DFT results

| formula | space group | case | theory | result | observed |
|---|---|---|---|---|---|
| Rh2MoO6 | P42/mnm | - | r2SCAN+rVV10 | crystal density 6.90 g/cm3; energy relative to competing phases -19 meV per atom; cohesive energy (E_coh) 5.33 eV per atom; total DOS at the Fermi energy 0.27 per eV per atom | - |
| Cs2LiSbCl6 | Fm-3m | - | r2SCAN+rVV10 | crystal density 3.57 g/cm3; energy relative to competing phases -3 meV per atom; cohesive energy (E_coh) 3.25 eV per atom | - |
| WMn3Ni12 | Im-3m | - | DFT-r2SCAN | crystal density 9.67 g/cm3; energy relative to competing phases 8 meV per atom; cohesive energy (E_coh) 4.75 eV per atom; total DOS at the Fermi energy 0.73 per eV per atom | - |
| Hf6Os7Al16 | Fm-3m | - | DFT-PBEsol | crystal density 10.29 g/cm3; energy relative to competing phases 42 meV per atom; total DOS at the Fermi energy 0.54 per eV per atom | - |
| SrMg5P4 | P-3m1 | - | DFT-r2SCAN | crystal density 2.60 g/cm3; energy relative to competing phases 25 meV per atom; cohesive energy (E_coh) 3.35 eV per atom | - |
| Bi4Te3S3 | R3m | - | r2SCAN+D4 | crystal density 7.14 g/cm3; energy relative to competing phases 14 meV per atom | - |
| Cu5FeO8 | F-43m | - | r2SCAN+U | crystal density 5.93 g/cm3; energy relative to competing phases 11 meV per atom | - |
| Ba16Cu15InO24 | Cm | non-spin-polarized | r2SCANh | crystal density 5.07 g/cm3 | - |
| Ag2AlBO4 | I-4 | - | DFT-r2SCAN | crystal density 6.07 g/cm3; energy relative to competing phases 71 meV per atom; cohesive energy (E_coh) 5.22 eV per atom | - |
| ScZr6N8 | Fm-3m | - | DFT-r2SCAN | crystal density 6.25 g/cm3; energy relative to competing phases 28 meV per atom; cohesive energy (E_coh) 7.00 eV per atom; total DOS at the Fermi energy 0.16 per eV per atom | - |
| BaAu2Bi4 | P42/mnm | - | r2SCAN+rVV10 | crystal density 11.03 g/cm3; energy relative to competing phases 68 meV per atom; cohesive energy (E_coh) 3.20 eV per atom; total DOS at the Fermi energy 0.47 per eV per atom | - |
| Pb4SeBr6 | Cm | - | r2SCAN+rVV10 | crystal density 6.82 g/cm3; energy relative to competing phases 23 meV per atom; cohesive energy (E_coh) 3.14 eV per atom | Pb4SeBr6 (orthorhombic, Imm2): density = 6.886 g/cm³ (X-ray density) |
| Ag24S8ClF7 | R3 | - | DFT-r2SCAN | crystal density 6.55 g/cm3; energy relative to competing phases 14 meV per atom; cohesive energy (E_coh) 3.02 eV per atom | - |
| ZrBi | Cmcm | - | DFT (LDA) | crystal density 10.42 g/cm3; energy relative to competing phases 12 meV per atom; total DOS at the Fermi energy 0.62 per eV per atom | - |
| V8C7 | P4332 | - | DFT-PBEsol | crystal density 5.83 g/cm3; energy relative to competing phases 4 meV per atom; total DOS at the Fermi energy 0.47 per eV per atom | density = 5480 kg/m³ (cubic) |
| Mg2NF | I41/amd | - | r2SCAN+rVV10 | crystal density 3.12 g/cm3; energy relative to competing phases 1 meV per atom; cohesive energy (E_coh) 4.39 eV per atom | density = 3.07 g/cm³ (tetragonal, X-ray density, powder X-ray diffraction) |
| CaF2 | Pnma | - | DFT-r2SCAN | crystal density 3.52 g/cm3; energy relative to competing phases 35 meV per atom; cohesive energy (E_coh) 5.49 eV per atom | CaF2 (Fm-3m): cohesive energy = 370.6 kcal/mol (experimental atomization energy per formula unit); CaF2 (fluorite, Fm-3m): density = 3.2 g/cm³ (colorless) |
| BaCuSi | P213 | - | DFT-r2SCAN | crystal density 5.25 g/cm3; energy relative to competing phases 21 meV per atom; cohesive energy (E_coh) 3.89 eV per atom; total DOS at the Fermi energy 0.45 per eV per atom | - |
| Ag16Be7MnGe8S32 | I-4 | - | r2SCANh | crystal density 4.47 g/cm3; energy relative to competing phases 2 meV per atom | - |
| TiSnO4 | I41md | - | DFT-r2SCAN | crystal density 5.66 g/cm3; energy relative to competing phases 49 meV per atom; cohesive energy (E_coh) 5.74 eV per atom | - |
| ScIr32In15B32 | C2/m | - | DFT-r2SCAN | crystal density 13.62 g/cm3; energy relative to competing phases 32 meV per atom; cohesive energy (E_coh) 6.06 eV per atom; total DOS at the Fermi energy 0.30 per eV per atom | - |
| Ba2SrPd | Pnma | - | DFT-r2SCAN | crystal density 4.43 g/cm3; energy relative to competing phases 47 meV per atom; cohesive energy (E_coh) 2.81 eV per atom; total DOS at the Fermi energy 0.79 per eV per atom | - |
| CaLa8Sc7O24 | P-1 | - | DFT-PBEsol | crystal density 5.77 g/cm3; energy relative to competing phases 38 meV per atom; total DOS at the Fermi energy 0.45 per eV per atom | - |
| CaZn2P2 | P-3m1 | - | DFT-r2SCAN | crystal density 4.07 g/cm3; energy relative to competing phases -104 meV per atom; cohesive energy (E_coh) 3.21 eV per atom | - |
| UPtGe | Pnma | - | DFT-r2SCAN | crystal density 13.94 g/cm3; energy relative to competing phases -95 meV per atom; cohesive energy (E_coh) 5.87 eV per atom; total DOS at the Fermi energy 0.56 per eV per atom | - |
| Eu3Au | Pnma | - | DFT-r2SCAN | crystal density 7.89 g/cm3; energy relative to competing phases -6 meV per atom; cohesive energy (E_coh) 2.98 eV per atom; total DOS at the Fermi energy 1.05 per eV per atom | - |
| HgBiAs | Aem2 | - | r2SCAN+rVV10 | crystal density 10.00 g/cm3; energy relative to competing phases 35 meV per atom; cohesive energy (E_coh) 2.11 eV per atom; total DOS at the Fermi energy 0.11 per eV per atom | - |
| AlSbO4 | Cmmm | - | DFT-r2SCAN | crystal density 5.77 g/cm3; energy relative to competing phases 8 meV per atom; cohesive energy (E_coh) 5.22 eV per atom | - |
| Cu4Zn3Ga2 | P4/mmm | - | DFT-r2SCAN | crystal density 8.12 g/cm3; energy relative to competing phases 24 meV per atom; cohesive energy (E_coh) 2.95 eV per atom; total DOS at the Fermi energy 0.23 per eV per atom | - |
| NaGaP | C2/m | - | r2SCAN+rVV10 | crystal density 3.43 g/cm3; energy relative to competing phases 29 meV per atom; cohesive energy (E_coh) 3.03 eV per atom | - |
| Ba2InOsO6 | Fm-3m | - | DFT-r2SCAN | crystal density 8.03 g/cm3; energy relative to competing phases -49 meV per atom; cohesive energy (E_coh) 5.39 eV per atom | - |
| Ce3As2S | Immm | - | DFT-r2SCAN | crystal density 6.14 g/cm3; energy relative to competing phases -4 meV per atom; cohesive energy (E_coh) 5.41 eV per atom; total DOS at the Fermi energy 0.39 per eV per atom | - |